DFT results

crystal, symmetry, theory, remark, density of states within about 0.4 eV of the Fermi energy [states/eV per atom]
ReW3Se7Te, P3m1, SCAN, -, 0.186
IrGa, Pnma, SOGGA, doubtful: it relaxed to a cell whose proportions differ from the given one's by over 8%, 0.594